Within HSE06, a P–vacancy defect pair (PGe–VSi) in zinc-blende SiGe in F-43m (an ordered alloy, charge 0, spin 1/2, about Cs symmetry, nucleus: Si with 4 Ge at 2.40 Å, 6.08 Å from the atom with the most spin) is found to have a Voronoi spin population of the atom of 0.017 electrons, a s-orbital spin population in the atom's PAW sphere of 0.001 electrons and a site-projected net spin of p character (PAW sphere) of 0.006 electrons.
Within rev-vdW-DF2, the transition state of chlorine in-diffusion at the Al–Rh-terminated RhAl(110) surface (1.3 Cl atoms/nm², between its most stable site on the surface and that 2.15 to 4.3 Å deep) (remark: the saddle leads to a state with a displaced host atom) is found to have a nearest-neighbor Cl–Al distance of 2.17 Å and a nearest-neighbor Cl–Rh distance of 2.20 Å.
Within r2SCAN+rVV10, a tetragonal P4mm KNbO3(001) slab between two Ir-terminated IrAl(001) contacts held at the same potential (tFE = 17 cation layers, KO-terminated, IrAl (CsCl type) strained to the FE lattice, sharp interfaces, single domain) (remark: not checked against measurements; the electrode is strained by up to 6.1%; sensitive to the k-mesh; carriers spilled into the film in r2SCAN+rVV10, so barriers and fields reflect a pinned band edge, not the interface) is found to have an electric flux density D at mid-thickness of the film of 26.7 μC/cm2.
Within r2SCAN-D4//ωB97X-D3(BJ), the gas-phase dissociative electron attachment e⁻ + AcOnBu → CH3CH2CH2CHOC(O)CH3⁻ + H (parent molecule: butyl acetate) (remark: not checked against measurements) is found to have a thermodynamic threshold energy at 0 K of 3.52 eV.
an extra Cu atom in amorphous Si4O5N2 (charge +2, mean over cells' lowest sites) was studied in r2SCAN (remark: this method missed its lab check; a learned potential made the glass), where its minimum interatomic distance to Cu equals 1.85 Å.
the gas-phase dissociation AsH2(SiMe3)⁺ → AsH2⁺ + SiMe3 was studied in ωB97M-V//ωB97X-D3(BJ) (remark: not checked against measurements), where its energy change on dissociation at 0 K equals 4.18 eV.
Within r2SCAN, hexagonal Lu5In3 in P6_3/mcm (remark: a lower, magnetic state may exist) is found to have a unit-cell parameter a of 8.826 Å and a cell length c of 6.364 Å.
Within rev-vdW-DF2 on r2SCAN+rVV10 geometries, one Ar atom on free-standing monolayer h-BN with a divacancy (remark: r2SCAN+rVV10 missed its lab check on the few such cases measured) is found to have a physisorption energy (negative if bound) of -0.093 eV.
the reaction CH2CCHC(CH2)OH* → CH2CCHC(CH2)O* + H* on Mo(111) was studied in harmonic transition-state theory on optB88-vdW//rev-vdW-DF2 (remark: the same calculation in rev-vdW-DF2 missed its lab check on barriers), where its log10 of the rate constant of the forward reaction in s⁻¹ at 200 °C equals 12.7, its log10 of the rate constant of the forward reaction in s⁻¹ at 300 °C equals 12.8, its log10 of the rate constant of the forward reaction in s⁻¹ at 400 °C equals 12.9, its log₁₀(k_−1/s⁻¹), reverse step, per site with θ = 1 for each reacting adsorbate, T = 300 °C equals -0.2 and its log10 of the reactive sticking probability at 300 °C equals 0.0.
Within transition-state theory on ωB97M-V//r2SCAN+rVV10 with a CCSD(T) cluster correction, the reaction O-SiMe2(NMe2)* → O-SiHMe2* + MeN=CH2 (β-hydride elimination; following O-H* + SiMe2(NMe2)2 → O-SiMe2(NMe2)* + HNMe2; the grafted Si is bonded to one O of the surface) on α-cristobalite SiO2(101) surface with a single-silanol density of 4.9 nm⁻² (1.63 nm² slab cell) (remark: not checked against measurements) is found to have a log10 k (k in s⁻¹) at 100 °C of -35.0, a log10 k (k in s⁻¹) at 200 °C of -24.7, a log10 k (k in s⁻¹) at 300 °C of -18.0 and a log10 k (k in s⁻¹) at 400 °C of -13.2.
Within transition-state theory on rev-vdW-DF2//r2SCAN+rVV10, (benzene)(1,3-cyclohexadiene)ruthenium adsorbed on W(110) (clean surface) (lateral cell area: 1.13 nm²) (remark: this method missed its lab check on desorption; crowded by its periodic images; the adsorbed molecule has a nearly broken bond) is found to have an Arrhenius parameter Ea of molecular desorption at 250 °C of 4.78 eV, a common logarithm of k_des in s⁻¹ for the molecularly adsorbed species leaving intact at 150 °C of -37.0, a common logarithm of k_des in s⁻¹ for the molecularly adsorbed species leaving intact at 250 °C of -26.1, a common logarithm of k_des in s⁻¹ for the molecularly adsorbed species leaving intact at 350 °C of -18.8 and a common logarithm of k_des in s⁻¹ for the molecularly adsorbed species leaving intact at 450 °C of -13.5.
Within ωB97M-V//ωB97X-D3(BJ), the reaction GaH(PH3)(g) + e⁻ → Ga(PH3)(g) + H⁻(g) (remark: not checked against measurements) is found to have a thermodynamic threshold energy at 0 K of 2.08 eV.
Within HSE06 on r2SCAN geometries, an O atom (bonded to 1 In, 1 Ga and 2 Zn; 3.22 Å from the defect) at an O vacancy (charge 0; the missing O was bonded to 2 In and 1 Ga; nearest metals In at 1.5 Å, In at 2.0 Å, Ga at 2.9 Å, Ga at 3.2 Å and In at 3.2 Å) in amorphous InGaZnO4 of low density (5.53 g/cm³) (remark: such values missed their lab check; a learned potential made the glass) is found to have a ¹⁷O C_Q of -2.92 MHz.
The reaction HBr(g) → HBr(surface, split or whole) on HBr-modified α-Al2O3(0001) (7.3 molecules/nm² adsorbed on the bare surface) (lateral cell area of 1.37 nm²) was studied in RPBE//r2SCAN+rVV10 (remark: not checked against measurements; a rebuilt layer, which a real surface needn't reach), where its mean reaction energy between zero coverage and this coverage equals -1.05 eV and its coverage-averaged reaction energy, 5.1 nm⁻² → this coverage equals 0.16 eV.
Pbca HfO2 doped with 3.12% Si on the cation sublattice plus 1.56% uncompensated vacancies on the O sublattice (unstressed, disorder represented by a single Hf31SiO63 quasirandom cell) was studied in r2SCAN+rVV10 (remark: not checked against measurements), where its ΔE vs. Pca2_1 equals -10.6 meV per formula unit.
Within optB88-vdW//rev-vdW-DF2, the AlH3F* + TaF4* → TaHF4* + AlH2F* step on the (110) surface of Al3Ta with Al termination (remark: the same calculation in rev-vdW-DF2 missed its lab check; the saddle is mainly another motion than the bond's breaking) is found to have a reaction barrier referenced to the separately adsorbed reactants of 0.32 eV.
polar orthorhombic Hf0.25Zr0.75O2 (S.G. 29, Pca21), 1.56% O site vacancies, uncompensated (zero stress, one Zr24Hf8O63 SQS supercell, coherent switching, oxygen moving across the cation planes, Pbcm pathway) was studied in HSE06 on r2SCAN+rVV10 geometries, where its calculated E_gap (at the transition state) equals 2.65 eV.
Within LAK on r2SCAN geometries, an O atom (neighbours Zn at 2.04 Å (which has 5 O), In at 2.06 Å (5 O), Zn at 2.15 Å (5 O), In at 2.21 Å (5 O); 2.55 Å from the defect) at interstitial H (charge -1; as H on metal; nearest metals In at 1.8 Å, Zn at 1.9 Å, In at 2.5 Å, In at 2.8 Å and Zn at 2.8 Å) in amorphous In-Zn oxide (In:Zn = 1:1) (remark: such values missed their lab check; a learned potential made the glass; usually not the lowest form at this charge; the sign means little, as η is near 1) is found to have a ¹⁷O C_Q of -2.22 MHz and a ηQ of 0.94.
Within scalar-relativistic Hartree-Fock, an isolated neutral He–Y atom pair (lowest-energy state found, classical scattering from the repulsive branch, as a function of c.m. collision energy) (remark: not checked against measurements) is found to have a transport cross section at 100 eV of 1.70 Å², a transport cross section at 300 eV of 0.819 Å², a transport cross section at 1000 eV of 0.308 Å² and a transport cross section at 3000 eV of 0.105 Å².
tetragonal (P42/nmc) ZrO2 with Al on 9.38% of the cation sites and V on 9.38% of the cation sites (stress-free, one quasi-random Zr26Al3V3O64 cell) was studied in PBEsol (remark: the same calculation in r2SCAN+rVV10 missed its lab check; the polar phase is strongly distorted; the tetragonal cell is distorted, and is tetragonal only on average), where its ΔE vs. Pca2_1 equals -45.9 meV per formula unit.
Within r2SCAN on r2SCAN+rVV10 geometries, an N atom (bonded to O and Co, and to 2 Ru and Al of the surface) of intact adsorbed Co(CO)3(NO) on bare (110) face of RuAl (at a coverage of 1.00/nm²) (remark: at best metastable, as a reacted form is lower) is found to have an atoms-in-molecules (AIM) charge on N in the ground state of -0.52 e, a Q_Bader of N (final state, incl. core-hole charge) of -0.69 e and an adsorbate's uptake of Bader electrons in response to core ionisation (overstates the charge transfer) of 0.99.
Within a collision-limit estimate on ωB97M-V//PBE0-D3(BJ), the gas-phase reaction Si(NEtMe)(OMe)3 → Si(OMe)3 + NEtMe (remark: not checked against measurements) is found to have an upper-bound log10 k(p→∞) at 200 °C, with k in s⁻¹ of -27.4, an upper-bound log10 k(p→∞) at 300 °C, with k in s⁻¹ of -19.1 and an upper-bound log10 k(p→∞) at 400 °C, with k in s⁻¹ of -13.2.
Within RPBE//r2SCAN+rVV10, the etch step (*Si)Ge(OH)3 → *Si(OH) + Ge(OH)2(g) (Ge(OH)2 leaving) on Si(111), with one H on each top Si atom (1.15 nm² cell) (remark: not checked against measurements) is found to have an energy change of the surface reaction up to the adsorbed products, without desorption of -0.23 eV.
A Ga atom (bonded to 6 O at 1.90 to 2.12 Å) in amorphous InGaZnO_x (In/Ga/Zn molar ratio 2/3/1) (no defects, quench #2) was studied in r2SCAN (remark: such values missed their lab check; a learned potential made the glass), where its C_Q(⁷¹Ga) equals 10.3 MHz and its ηQ equals 0.78.
Within r2SCAN+rVV10, the reaction C=C + H2O → C(OH)-CH of one molecule with one C=C bond in hydrogenated amorphous carbon (a-C:H) with 36% H (modelled as C96H54) (at one 1.35 Å bond picked for a low transition state, with the attacked C bonded to 3 C, and the double bond's other C to 3 C at angles of 109° and 115° to the bond, with the molecule beside it, before it reacts) (remark: the glass is a bond-switching model) is found to have a distance from the attacked C to the double bond's other C of 1.36 Å, a C–O distance (attacked atom to the molecule's O) of 2.97 Å, an internuclear distance r from the transferred H to the O of the attacking molecule of 0.98 Å and a distance from the double bond's other C to the transferred H of 2.09 Å.
Within r2SCAN, an N vacancy near the interface of SiO2 on Si3N4 (0.7 Å into the amorphous Si3N4 from interface 1, at a site bonded to 3 Si) (remark: one site in one model; a metastable level in HSE06; the defect moves or rebonds away from this site; the same calculation in HSE06 missed its lab check) is found to have an E(+1/0) − EV, with EV of amorphous Si3N4 of 2.65 eV.
Within LAK + Boltzmann transport with a constant mean free path, rhombohedral Ni3AuSi6 in R-3m (structure optimized with r2SCAN) (remark: the same calculation in r2SCAN missed its lab check; so anisotropic that a polycrystal's value can lie far from the mean) is found to have an ordinary RH at 295 K (H ∥ a, low-field limit, negative if electron-like) of 2.67 ×10⁻¹⁰ m³/C, a low-field ordinary Hall coeff. (295 K, B ∥ c, n-type negative) of 2.30 ×10⁻¹⁰ m³/C and an ordinary RH at 295 K (low-field limit, directional average, negative if electron-like) of 2.55 ×10⁻¹⁰ m³/C.
Within ωB97M-V//ωB97X-D3(BJ), the gas-phase dissociative ionization e⁻ + SbH(NHMe)2 → SbH(NHMe) + NHMe⁺ (rearranged) + 2 e⁻ (remark: not checked against measurements) is found to have a thermodynamic threshold energy at 0 K of 8.37 eV.
Within one-shot HSE06 on r2SCAN+rVV10 orbitals and geometries, a free-standing (111) film of 6 cation layers cut from polar orthorhombic (Pca21) HfO2 (polar axis c, 1×2 cell, with 2 × (OH⁻ added on the positive face and H⁺ added on the negative face) per 90 Å² cell) (remark: not checked against measurements; sensitive to the arrangement of H; the k-mesh can miss a band edge) is found to have an electron affinity χ of the positively poled surface, referenced to the bulk conduction band minimum of 1.39 eV and an electron affinity from the bulk CBM at the negative polar surface of 1.02 eV.
interstitial-type H defect near the boundary of non-crystalline Al2O3 on non-crystalline InGaZnO4 (distance to interface 2 = 2.2 Å, in a-InGaZnO4, CN(O) = 1 at q = +1, CN(In) = 1 at q = -1) was studied in HSE06 (remark: one site in one model), where its total spin magnetization in charge state -1 equals 0.00 μ_B, its minimum bond length at the H atom (H–In bond), charge state -1 equals 1.786 Å and its partial charge of the hydrogen atom from intrinsic atomic orbitals, charge state -1 equals -0.22 e.
gaseous Ni(CO)(CNMe) (name: carbonyl(methyl isocyanide)nickel) was studied in PBE0-D3(BJ)//ωB97X-D3(BJ) (remark: not checked against measurements), where its EA_adiab equals 0.47 eV and its first VDE of the corresponding monoanion equals 1.05 eV.
Within r2SCAN, wurtzite-type AlN with zinc substituted on 12.5% and zirconium on 12.5% of the cation sites (cell and ions relaxed to zero stress, one Al36Zn6Zr6N48 SQS cell, single ferroelectric domain) (remark: not checked against measurements) is found to have a C11 of 336 GPa, a C12 of 143 GPa, a C13 of 118 GPa, a C33 of 276 GPa and a C44 of 100 GPa.